First-principles data

## pristine (-111) facet of m-ZrO2, Cl atom (bonded to 2 Zr of the surface) of reacted SOCl2 (split into ClOS (on O and Zr) and Cl (on Zr)), adsorbed at an areal density of 0.75/nm²
r2SCAN+rVV10 results
remark: other products may be lower
shortest bond length Cl-Zr (to the surface): 2.66 Å
longest bond length Cl-Zr (to the surface): 3.03 Å
height above the adsorbate-free surface's top heavy atom: 1.0 Å